Computed values

transition-state theory on HSE06-D3(BJ)//r2SCAN+rVV10 gives the reaction SiHCl3(g) → SiHCl2* + Cl* (dissociative adsorption) at the two atoms of one dimer (bare Si and bare Si) on H-passivated Si(001)-2×1, except at the reaction site, with a single Ge atom in the closest non-bonded top-layer site of the same type (2.36 nm² cell) (remark: r2SCAN+rVV10 missed its lab check on barriers) a log₁₀ of the rate of crossing the barrier from the gas, per free site, in s⁻¹, at p = 1 Torr and T = 400 °C of 3.5, a log₁₀ of the rate of crossing the barrier from the gas, per free site, in s⁻¹, at p = 1 Torr and T = 600 °C of 3.0, a log₁₀ of the rate of crossing the barrier from the gas, per free site, in s⁻¹, at p = 1 Torr and T = 800 °C of 2.8, a log₁₀ of the rate of crossing the barrier from the gas, per free site, in s⁻¹, at p = 1 Torr and T = 1000 °C of 2.6, a log10[k(400 °C)/s⁻¹], starting from the adsorbed state of 10.8 and a log10[k(600 °C)/s⁻¹], starting from the adsorbed state of 11.0.

transition-state theory on rev-vdW-DF2//r2SCAN+rVV10 predicts that the etch step (*O)SiF3 + HF(g) → *OH + SiF4(g) (HF breaking the last Si-O back bond; once the site has reacted with 2 HF) on amorphous SiO2 with 4.1 OH per nm² (at a site where one Si atom starts bonded to F at 1.56, F at 1.57, F at 1.57, O at 1.60 Å, 1.45 nm² cell) (remark: r2SCAN+rVV10 missed its lab check on barriers; a lower path may exist; one patch of a glass that a learned potential made; one site of one small amorphous model; the surface is metastable, as it has a lower form) has a log10 of the rate per vacant site in s⁻¹ for barrier crossing from the gas phase, 1 Torr and 25 °C of -9.4, a log10 of the rate per vacant site in s⁻¹ for barrier crossing from the gas phase, 1 Torr and 250 °C of -4.4, a log10 of the rate per vacant site in s⁻¹ for barrier crossing from the gas phase, 1 Torr and 600 °C of -1.7, a log10 of the kinetic constant in s⁻¹ for the adsorbed molecule passing over the barrier at 25 °C of -7.0, a log10 of the kinetic constant in s⁻¹ for the adsorbed molecule passing over the barrier at 250 °C of 1.3 and a log10 of the kinetic constant in s⁻¹ for the adsorbed molecule passing over the barrier at 600 °C of 5.7.

transition-state theory on HSE06-D3(BJ)//r2SCAN+rVV10 predicts that the reaction SiCl2(g) + H* → SiHCl2* (insertion in a surface bond) at a surface Si atom on H-terminated Si(110) (1.25 nm² cell) (remark: not checked against measurements) has a log₁₀ of the rate of crossing the barrier from the gas, per free site, in s⁻¹, at p = 1 Torr and T = 400 °C of 1.2, a log₁₀ of the rate of crossing the barrier from the gas, per free site, in s⁻¹, at p = 1 Torr and T = 600 °C of 1.3, a log₁₀ of the rate of crossing the barrier from the gas, per free site, in s⁻¹, at p = 1 Torr and T = 800 °C of 1.4, a log₁₀ of the rate of crossing the barrier from the gas, per free site, in s⁻¹, at p = 1 Torr and T = 1000 °C of 1.5, a log10[k(400 °C)/s⁻¹], starting from the adsorbed state of 7.8 and a log10[k(600 °C)/s⁻¹], starting from the adsorbed state of 8.8.